Simulation summary

CH$_3$NC(ads) → CH$_2$NC(ads) + H(ads) on CoSi(100) with mixed Co/Si termination was studied in r2SCAN+rVV10//rev-vdW-DF2 (remark: not checked against measurements; the slab's lower magnetic state isn't used), where its Δ$_r$E for separately adsorbed species equals 0.55 eV.
the reaction MoI3* → MoI2* + I* on Mo(321) was studied in r2SCAN+rVV10//rev-vdW-DF2 (remark: this method puts whole depositions too far uphill; a bond is so stretched that an adsorbate may be little more than its pieces), where its Δ$_r$E for separately adsorbed species equals -0.26 eV.
CH$_3$CH$_2$CHC(ads) → CH$_3$CHCHC(ads) + H(ads) on TiN(100) with mixed N/Ti termination was studied in optB88-vdW//rev-vdW-DF2 (remark: not checked against measurements), where its Δ$_r$E for separately adsorbed species equals 0.82 eV.
the bond scission of adsorbed CH$_3$NH$_2$ that gives CH$_3$NH* and H* on iridium (111) was studied in optB88-vdW//rev-vdW-DF2 (remark: not checked against measurements), where its Δ$_r$E for separately adsorbed species equals 0.32 eV.
The reaction O-Hf(NEtMe)3* + NH3 → O-Hf(NH2)(NEtMe)2* + HNEtMe (co-reactant's ligand exchange; following O-H* + Hf(NEtMe)4 → O-Hf(NEtMe)3* + HNEtMe; the grafted Hf is bonded to one O and one OH of the surface) on α-cristobalite SiO2(101) with 4.9 single silanols per nm² (1.63 nm² cell) was studied in r2SCAN+rVV10 (remark: not checked against measurements; other bonds change too), where its overall reaction energy, from separated reactants to separated products equals -1.73 eV and its ΔE$_{rxn}$ from the separated reactants to the adsorbed products, prior to desorption equals -0.63 eV.
Within rev-vdW-DF2, the bond scission of adsorbed HCO that gives CO* and H* on ruthenium (0001) (remark: not checked against measurements) is found to have a Δ$_r$E for separately adsorbed species of -1.04 eV.
Within optB88-vdW//r2SCAN+rVV10, the reaction RuCpEt(CO)2 → Ru(C5H5)Et(CO)* + CO* (RuCpEt(CO)2 = dicarbonyl(cyclopentadienyl)(ethyl)ruthenium) on bare C54-phase TiSi$_2$(001) (1.57 nm² cell) (remark: not checked against measurements; other bonds change too; the slab has a lower form) is found to have a reaction energy from the separated reactants to the adsorbed products of -2.47 eV.
the reaction Al(N(CH3)2)3Br* → Al(N(CH3)2)2Br* + N(CH3)2* on Al-terminated γ-TiAl(110) was studied in RPBE//rev-vdW-DF2 (remark: this method puts whole depositions too far uphill), where its Δ$_r$E for separately adsorbed species equals -0.70 eV.
Within RPBE//rev-vdW-DF2, the dissociation of adsorbed AlH$_2$(Me-amd) into adsorbed AlH$_2$ and adsorbed Me-amd on Al/Ir-terminated IrAl(110) (Me-amd: N,N'-dimethylacetamidinate) (remark: this method puts whole depositions too far uphill; a bond is so stretched that an adsorbate may be little more than its pieces) is found to have a Δ$_r$E for separately adsorbed species of 1.49 eV.
Within RPBE//rev-vdW-DF2, CHCOH* dissociation into COH* and CH* on Rh(111) (remark: not checked against measurements) is found to have a Δ$_r$E for separately adsorbed species of -0.52 eV.
Within r2SCAN+rVV10//rev-vdW-DF2, the reaction CH3CH(CH2)OH* → CH3CH(CH)OH* + H* on Co(0001) (remark: not checked against measurements) is found to have a Δ$_r$E for separately adsorbed species of -0.09 eV.
dissociation of adsorbed SiBrCl$_2$ into SiCl$_2$* and Br* on Si-terminated Mo$_3$Si(110) was studied in optB88-vdW//rev-vdW-DF2 (remark: not checked against measurements), where its Δ$_r$E for separately adsorbed species equals 0.07 eV.